formula, space group, system, functional, remark, result
"(Ca, Ta):Hf0.5Zr0.5O2, antipolar orthorhombic Pbca, Ca/(all cations) = 3.12%, Ta/(all cations) = 6.25%", -, "zero stress, one Zr15Hf14Ta2CaO64 special quasirandom structure (SQS)", r²SCAN+rVV10, not checked against measurements, minimum pseudocubic lattice parameter 5.010 Å; middle pseudocubic lattice parameter 5.067 Å; longest pseudocubic lattice parameter 5.238 Å
amorphous Ga2O3, -, "O atom (bonded to 3 Ga; 2.99 Å from the defect) at an O vacancy (charge 0; the missing O was bonded to 3 Ga; nearest metals Ga at 1.4 Å, Ga at 1.8 Å, Ga at 2.2 Å, Ga at 2.8 Å and Ga at 3.0 Å)", r²SCAN, not checked against measurements; a learned potential made the glass; with the core hole its sign may differ, "initial-state O 1s binding energy relative to the average for oxygen in the defect-free film 0.53 eV; O 1s binding energy shift in the initial-state approximation, relative to the same atom without the defect 0.06 eV"
"bcc Mo Σ9 (114)[1-10] symmetric tilt grain boundary, Mg diffusion", -, -, GGA-PBEsol, the same calculation in r2SCAN missed its lab check, "vacancy-mediated migration barrier of substitutional Mg on Mo sites along [1-10], as an Mg–vacancy pair 2.38 eV; vacancy-mediated migration barrier of substitutional Mg on Mo sites along [22-1], as an Mg–vacancy pair 2.52 eV; migration activation energy Em of interstitial(cy) Mg parallel to [22-1] 2.24 eV"
V2N, P-31m, "Cr replacing vanadium (Cr_V), chemical potentials bounded by the elemental phases or spontaneous vacancy formation, competing compounds not considered", PBEsol on r²SCAN geometries, not checked against measurements, "solution energy of Cr under V-rich conditions, relative to bulk Cr 0.91 eV; solution energy of Cr under N-rich conditions, relative to bulk Cr -0.78 eV"
β-Si3N4(0001) with mixed NH2 (6.0 per nm²) and NH (6.0 per nm²) termination, -, "reaction N-H* + V(NMe2)4 → N-V(NMe2)3* + HNMe2 (first ligand exchange), 1.50 nm² supercell", HSE06-D3(BJ)//r²SCAN+rVV10, not checked against measurements, "adsorption energy before reaction (negative if bound) -0.69 eV; ΔE_rxn from the separated reactants to the separated products -0.29 eV; energy of the separated products relative to the separated reactants, at the best site found -0.39 eV; reaction energy from separated reactants to adsorbed products, before desorption 0.57 eV"
a-In-Ga-O (cation ratio In:Ga = 1:2), -, hydroxyl's O at interstitial H (charge -1; with two electrons trapped on metals), LAK on r²SCAN geometries, such values missed their lab check; a learned potential made the glass; some sites may ionize in a larger cell; some sites aren't minima in HSE06; most sites include a lasting rearrangement of the glass; most sites are probably less stable than at charge +1, "average magnitude of C_Q = e²qQ/h for ¹⁷O across 33 sites 5.83 MHz; smallest absolute ¹⁷O quadrupole coupling constant C_Q among 33 sites 2.79 MHz; largest absolute ¹⁷O NQCC (C_Q) of 33 oxygen sites 7.11 MHz; site-to-site variation in the absolute ¹⁷O quadrupole coupling constant C_Q (1σ, 33 sites) 1.07 MHz; site-averaged ¹⁷O quadrupolar coupling magnitude abs(C_Q) over 6 sites bonded to 2 Ga 6.42 MHz; site-averaged ¹⁷O quadrupolar coupling magnitude abs(C_Q) over 4 sites bonded to 2 In 6.12 MHz"
atomic iodine adsorbed on ruthenium (0001) with CO preadsorbed at 9.8 per nm², -, supercell area of 1.02 nm², rev-vdW-DF2, this method missed its lab check on clean surfaces, adsorbate binding energy (negative = attractive) -2.94 eV; shift in adsorption energy vs. the clean surface (positive if weaker) 0.76 eV
gaseous IrH(CO)2, -, name: dicarbonylhydridoiridium, binary-encounter-Bethe (BEB) theory on G0W0 levels//ωB97X-D3(BJ), not checked against measurements, electron-impact total ionization cross section (TICS) at 70 eV 13.7 Å²; electron-impact total ionization cross section (TICS) at 100 eV 13.5 Å²; electron-impact total ionization cross section (TICS) at 200 eV 11.1 Å²; electron-impact total ionization cross section (TICS) at 500 eV 6.73 Å²; electron-impact total ionization cross section (TICS) at 1000 eV 4.13 Å²
monoclinic HfO2, P21/c, "Nb on Hf's site next to Sr on Hf's site, charge 0, spin 1/2, about C1 symmetry", PBEsol on HSE06 geometries, this charge is never the stable one, total net spin on hafnium atoms -0.01 electrons; total net spin on niobium atoms 0.00 electrons; total net spin on oxygen atoms 1.00 electrons; total net spin on strontium atoms 0.02 electrons
"SiHCl3* → SiHCl2* + Cl* elementary reaction on Si-terminated IrSi ((011) facet, axes b < a < c) with an Ir precoverage of 19.1 per nm²", -, supercell area of 1.57 nm², optB88-vdW//rev-vdW-DF2, the same calculation in rev-vdW-DF2 missed its lab check on clean surfaces' barriers; an adsorbed state may be short-lived; the surface itself rearranges; the saddle is mainly another motion than the bond's breaking, reverse reaction barrier with respect to separately adsorbed products 1.89 eV
amorphous In-Ga-Zn oxide (In:Ga:Zn = 1:3:6), -, "Zn atom (bonded to 4 O; 2.47 Å from the defect) at an O vacancy (charge +2; the missing O was bonded to 1 Ga and 2 Zn; nearest metals Zn at 1.8 Å, Ga at 2.4 Å, Zn at 2.5 Å, Zn at 2.7 Å and Ga at 2.8 Å)", r²SCAN, "not checked against measurements; a learned potential made the glass; includes a lasting rearrangement of the glass; without the cell's charged background, about 0.2 eV higher per unit of positive charge; with the core hole its sign may differ", "initial-state Zn 1s binding energy relative to the average for zinc in the defect-free film 0.31 eV; Zn 1s binding energy shift in the initial-state approximation, relative to the same atom without the defect 0.32 eV"
breakdown of CH2C(CH)CH2 already adsorbed on Hf/N-terminated HfN(100) into CH2CCH* and CH2*, -, -, rev-vdW-DF2, -, "C–C distance at the transition state (breaking bond) 2.24 Å; magnitude of the imaginary vibrational wavenumber at the saddle point, slab kept rigid 363 cm^-1; net Bader charge of the adsorbate at the transition state -1.79 e; ZPE(TS) − ZPE(reactant state) -0.09 eV"
"RuAl(110)/SiO2(0001) coincidence interface (α-quartz, O-terminated), Si on Al site", -, "one solute atom per 1.26 nm², with SiO2 strained 1.1% and -1% to fit a 10:6 surface-cell match at 0° rotation", r²SCAN, "not checked against measurements; an idealized interface, with no sites tried inside the SiO2; the partner has distorted; may not be fully relaxed; the host has moments that may be an artifact; the interface was relaxed in a higher electronic state; the conductor would break within itself first; the fracture surfaces are metastable; the bare oxygen-rich face may have a lower form", surface segregation energy of a substitutional solute from bulk RuAl onto the RuAl fracture surface (< 0 when bound) 0.04 eV
zinc blende GaAs, F-43m, "Mn in an interstitial position (Mn_i), 1 × 10^20 defects per cm^3, each with charge +2 and 5 unpaired electrons, no phonon scattering by free carriers", PBEsol (partly with r²SCAN force constants) + T-matrix and Boltzmann transport, the same calculation in r2SCAN missed its lab check on dopants that give free carriers; the defect's scattering is probably a little low; leaves out scattering by the defect's spin or reorientation, phonon thermal conductivity at 200 K 38.4 W/m·K; phonon thermal conductivity at 400 K 20.0 W/m·K; phonon thermal conductivity at 600 K 13.4 W/m·K
"hydroxylated hexagonal La2O3(0001), with 10.0 OH per nm²", -, "reaction O-TiCl3* + H2O → O-TiCl2(OH)* + HCl (co-reactant's ligand exchange; following O-H* + TiCl4 → O-TiCl3* + HCl; the grafted Ti is bonded to one O and two OH of the surface), 1.20 nm² cell", rev-vdW-DF2//r²SCAN+rVV10, r2SCAN+rVV10 missed its lab check on barriers; the barrier may be largely the molecule's release from another site, energy barrier measured from the adsorbed state 0.95 eV; apparent activation energy (TS relative to the separated reactants) 0.05 eV; backward barrier from an intermediate 0.82 eV; effective energy barrier including the desorption step (largest climb from any state to any later state) 1.39 eV
lone Co adatom at a square-microfaceted A step on Os(0001), -, -, transition-state theory on RPBE with r²SCAN+rVV10's prefactor, the same calculation in r2SCAN+rVV10 missed its lab check on barriers, Γ_hop per path on the terrace at 25 °C 6.3e+06 s⁻¹; Γ_hop per path on the terrace at 100 °C 8.8e+07 s⁻¹; Γ_hop per path on the terrace at 250 °C 1.8e+09 s⁻¹; Γ_hop per path on the terrace at 400 °C 9.4e+09 s⁻¹